- amorphous In-Ga-Zn-O (In:Ga:Zn = 2:1:2), O atom (bonded to 1 In and 3 Zn; 2.63 Å from the defect) at an O vacancy holding one H (charge +1; as H on metal; the missing O was bonded to 1 Ga and 3 Zn; nearest metals Zn at 2.0 Å, Zn at 2.2 Å, Ga at 2.3 Å, Zn at 2.7 Å and Zn at 3.3 Å): HSE06 on r²SCAN geometries (remark: such values missed their lab check; a learned potential made the glass) ¹⁷O C_Q 1.82 MHz
- amorphous oxide of Ga and Zn in the atomic ratio 5:1, O atom (of a hydroxyl; neighbours Ga at 1.90 Å (which has 4 O), Zn at 1.97 Å (4 O); H at 1.032 Å; 1.03 Å from the defect) at interstitial H (charge +1; as a hydroxyl; nearest metals Ga at 2.3 Å, Zn at 2.3 Å, Ga at 2.7 Å, Ga at 3.0 Å and Ga at 3.6 Å): r2SCAN meta-GGA (remark: such values missed their lab check; a learned potential made the glass) ¹⁷O C_Q 5.93 MHz, electric-field-gradient (EFG) asymmetry η 0.19
- amorphous In-Ga oxide (In:Ga = 2:1), O atom (bonded to 3 In and 1 Ga at 2.10 to 2.22 Å), defect-free, quenched sample 5: r²SCAN with semicore states (remark: such values missed their lab check; a learned potential made the glass) ¹⁷O C_Q -2.26 MHz
- amorphous Ga-Zn oxide (Ga:Zn = 1:5), O atom (bonded to 4 Zn; 3.25 Å from the defect) at an O vacancy (charge 0; the missing O was bonded to 1 Ga and 3 Zn; nearest metals Ga at 1.5 Å, Zn at 1.6 Å, Zn at 2.7 Å, Zn at 2.8 Å and Zn at 3.1 Å): r2SCAN meta-GGA (remark: such values missed their lab check; a learned potential made the glass) ¹⁷O C_Q 1.02 MHz, electric-field-gradient (EFG) asymmetry η 0.50
- amorphous oxide of Ga and Zn in the atomic ratio 1:1, O atom (bonded to 2 Ga and 2 Zn; 3.73 Å from the defect) at interstitial H (charge -1; as H on metal; nearest metals Zn at 1.7 Å, Ga at 1.8 Å, Zn at 2.6 Å, Ga at 2.7 Å and Zn at 2.7 Å): r2SCAN meta-GGA (remark: such values missed their lab check; a learned potential made the glass; usually not the lowest form at this charge) ¹⁷O C_Q 2.36 MHz, electric-field-gradient (EFG) asymmetry η 0.28
- amorphous oxide of In and Ga in the atomic ratio 1:5, O atom (bonded to 3 Ga; 3.70 Å from the defect) at interstitial H (charge -1; as H on metal; nearest metals Ga at 1.5 Å, In at 2.5 Å, Ga at 2.8 Å, Ga at 2.9 Å and Ga at 3.2 Å): r2SCAN meta-GGA (remark: such values missed their lab check; a learned potential made the glass; usually not the lowest form at this charge) ¹⁷O C_Q 5.45 MHz, electric-field-gradient (EFG) asymmetry η 0.70
- amorphous In-Ga-Zn oxide (In:Ga:Zn = 1:3:2), O atom (bonded to 2 Ga and 1 Zn; 3.01 Å from the defect) at an O vacancy holding one H (charge +1; as H on metal; the missing O was bonded to 1 Ga and 3 Zn; nearest metals Zn at 1.9 Å, Zn at 1.9 Å, Ga at 2.4 Å, Zn at 3.0 Å and Ga at 3.4 Å): LAK on r²SCAN geometries (remark: such values missed their lab check; a learned potential made the glass) ¹⁷O C_Q 5.72 MHz
- amorphous oxide of Ga and Zn in the atomic ratio 1:2, O atom (bonded to 4 Zn; 2.70 Å from the defect) at an O vacancy holding one H (charge +1; as H on metal; the missing O was bonded to 1 Ga and 3 Zn; nearest metals Ga at 1.7 Å, Zn at 2.2 Å, Zn at 2.3 Å, Zn at 2.6 Å and Zn at 3.4 Å): LAK on r²SCAN geometries (remark: such values missed their lab check; a learned potential made the glass) ¹⁷O C_Q 1.27 MHz
- amorphous In-Ga-Zn-O (In:Ga:Zn = 2:3:1), O atom (bonded to 1 In, 1 Ga and 1 Zn; 2.13 Å from the defect) at an O vacancy holding two H (charge +2; as one H on metal and a hydroxyl; the missing O was bonded to 2 In and 1 Ga; nearest metals Ga at 1.8 Å, In at 2.1 Å, In at 2.5 Å, Ga at 2.9 Å and Zn at 3.1 Å): HSE06 on r²SCAN geometries (remark: such values missed their lab check; a learned potential made the glass) ¹⁷O C_Q -5.19 MHz
- amorphous In-Ga-Zn-O (In:Ga:Zn = 3:2:1), O atom (bonded to 2 In and 1 Ga at 1.91 to 2.12 Å), defect-free, quenched sample 3: r²SCAN with semicore states (remark: such values missed their lab check; a learned potential made the glass) ¹⁷O C_Q 3.19 MHz
- amorphous In-Ga-Zn oxide (In:Ga:Zn = 2:1:3), O atom (bonded to 1 In, 1 Ga and 1 Zn; 3.25 Å from the defect) at interstitial H (charge -1; as a hydroxyl; nearest metals Zn at 2.5 Å, Zn at 2.6 Å, In at 2.8 Å, Ga at 3.0 Å and In at 3.2 Å): HSE06 on r²SCAN geometries (remark: such values missed their lab check; a learned potential made the glass; it may ionize in a larger cell; metals trap two of the electrons, and in HSE06 such forms are almost never as stable as charge +1; includes a lasting rearrangement of the glass) ¹⁷O C_Q 5.23 MHz
- amorphous In-Ga-Zn oxide (In:Ga:Zn = 1:4:1), O atom (bonded to 2 In and 2 Ga; 2.81 Å from the defect) at an O vacancy holding one H (charge -1; as H on metal; the missing O was bonded to 1 In, 2 Ga and 1 Zn; nearest metals Zn at 2.1 Å, In at 2.2 Å, Ga at 2.2 Å, Ga at 2.8 Å and Zn at 3.1 Å): r2SCAN meta-GGA (remark: such values missed their lab check; a learned potential made the glass; it may ionize in a larger cell; metals trap two of the electrons, and in HSE06 such forms are almost never as stable as charge +1) ¹⁷O C_Q -2.33 MHz, electric-field-gradient (EFG) asymmetry η 0.75
- amorphous oxide of In and Zn in the atomic ratio 2:1, O atom (bonded to 4 In; 3.65 Å from the defect) at an O vacancy holding one H (charge +1; as H on metal; the missing O was bonded to 1 In and 2 Zn; nearest metals Zn at 1.9 Å, In at 1.9 Å, Zn at 2.4 Å, In at 3.4 Å and In at 3.5 Å): HSE06 on r²SCAN geometries (remark: such values missed their lab check; a learned potential made the glass) ¹⁷O C_Q 2.43 MHz
- amorphous oxide of In and Ga in the atomic ratio 1:1, O atom (bonded to 2 In and 2 Ga at 1.91 to 2.20 Å), defect-free, quenched sample 6: LAK on r²SCAN geometries (remark: such values missed their lab check; a learned potential made the glass) ¹⁷O C_Q 2.35 MHz
- amorphous In-Ga-Zn-O (In:Ga:Zn = 4:1:1), O atom (bonded to 2 In and 1 Ga at 1.79 to 2.22 Å), defect-free, quenched sample 5: LAK on r²SCAN geometries (remark: such values missed their lab check; a learned potential made the glass; the sign means little, as η is near 1) ¹⁷O C_Q -3.31 MHz
- amorphous In-Zn oxide (In:Zn = 1:5), O atom (neighbours Zn at 1.88 Å (which has 4 O), Zn at 2.00 Å (4 O), In at 2.03 Å (5 O); 2.5 Å from the defect) at interstitial H (charge -1; as H on metal; nearest metals Zn at 1.7 Å, Zn at 1.7 Å, Zn at 2.1 Å, Zn at 2.6 Å and In at 3.1 Å): HSE06 on r²SCAN geometries (remark: such values missed their lab check; a learned potential made the glass; usually not the lowest form at this charge) ¹⁷O C_Q 4.56 MHz, electric-field-gradient (EFG) asymmetry η 0.84